Formula, Symmetry, Case, Method, Strain normal to the (0001) plane [%]
HfZrTiN3, P3m1, +1.5% biaxial strain in the (0001) plane, GGA-PBEsol, -1.219
Ni4AgCuSn2, R-3m, +1.6% biaxial strain in the (0001) plane, GGA-PBE, -1.123
In2B5AlN8, P3m1, -2% biaxial strain in the (0001) plane, GGA-PBE, 0.762
ordered W0.25Mo0.75N, P3m1, +1.6% biaxial strain in the (0001) plane, DFT-LDA, -0.949
TaWMoN3, R3, +0.75% biaxial strain in the (0001) plane, GGA-PBE, -0.440
ordered GaSe0.25S0.75, P3m1, +1.5% biaxial strain in the (0001) plane, PBE+D3(BJ), -0.748
ZrRuSi, P-62m, -2% biaxial strain in the (0001) plane, GGA-PBE, 2.161
TiNbAlC, P-3m1, +0.75% biaxial strain in the (0001) plane, GGA-PBE, -0.438
GaAlAsSb, R3m, -3% biaxial strain in the (0001) plane, GGA-PBEsol, 1.602
ordered PtSb0.5As0.5, P-6m2, +1% biaxial strain in the (0001) plane, GGA-PBEsol, -0.728
GaAl2N3, P3m1, +0.5% biaxial strain in the (0001) plane, GGA-PBE, -0.247
h-BN, -, -1.5% biaxial strain in the (0001) plane, rev-vdW-DF2, -0.255